Pd3In4 (C2/m) | LDA (remark: doubtful: it includes the strain energy of another functional's geometry) | formation energy: -0.4 eV per atom
tetragonal ordered CaSnSe0.5S1.5 (I4/mmm) | r2SCAN | calculated band gap: 0.0 eV